First-principles data

formula; space group; system; functional; electronic density of states near the Fermi level (within about 0.4 eV) [states/eV per atom]; electron spin polarization in an energy window around EF [%]; net μ_spin per cell [μB]; maximum atom-resolved spin moment [μB]
tetragonal PdPtFe6; P4/mmm; substitutional Ni impurity at the Pt site, 1 in 4; DFT (PBE); 1.091; -59.12; 67.69; 2.734